| Formula | Case | Theory | Remark | Average O adsorption energy referenced to gaseous H2O less H2, negative if exothermic [eV] |
|---|---|---|---|---|
| chemisorbed atomic O layer on the W(110) surface | 5.3 O atoms/nm² | RPBE on rescaled rev-vdW-DF2 geometries | the same calculation in rev-vdW-DF2 missed its lab check on pure metals | -1.45 |